Q: What does r2SCAN give for VTi3N4 (Pm-3m)?
A: The shear modulus is 202 GPa, the Young's modulus is 491 GPa, the Poisson ratio is 0.22, the density is 5.54 g/cm³, the hydrostatic bulk modulus is 289 GPa and the universal anisotropy index is 0.12.

Task: estimate the r2SCAN result for IrRuB2 (P-6m2).
Answer: mean Bader basin volume (Ru) 13.3 Å³, mean Bader basin volume (Ir) 14.9 Å³ and mean Bader basin volume (B) 6.7 Å³

Task: estimate the r2SCAN+rVV10 result for Cu2Pb5Cl12 (C2/m).
Answer: volume 27 Å³ per atom

Task: estimate the r2SCAN result for ferruccite (sodium fluoroborate).
Answer: electron mass (along c) 0.63 m_e, electron mass (along b) 0.64 m_e and electron mass (along a) 0.64 m_e

Q: What does r2SCAN give for SnInLi2 (Pmmn)?
A: The electrons per atom (filled shells, In 5s) is 1.4, the band centre from the Fermi level (filled shells, In 5s) is -5.39 eV, the electrons per atom (filled shells, In 5p) is 2.3, the band centre from the Fermi level (filled shells, In 5p) is -2.88 eV, the electrons per atom (filled shells, Sn 5s) is 1.5 and the band centre from the Fermi level (filled shells, Sn 5s) is -7.26 eV.

Task: estimate the r2SCAN result for Zr2IrGa8 (P4/mmm).
Answer: resistivity times mean free path along worst axis 24.5 ×10⁻¹⁶ Ω m²

Task: estimate the r2SCAN result for In2Rh4YLa (P-6m2).
Answer: permittivity at 633 nm (ε1) -5.2 and permittivity at 633 nm (ε2) 22

Task: estimate the r2SCAN+rVV10 shifted to the HSE06 gap result for Mn2Na3Se4 (C2/c).
Answer: refractive index at long wavelengths 3.04, electronic permittivity 9.22, refractive index at 589 nm 2.44, birefringence at long wavelengths 0.933, birefringence at 589 nm 0.701 and onset of direct absorption at 1 per μm 0.78 eV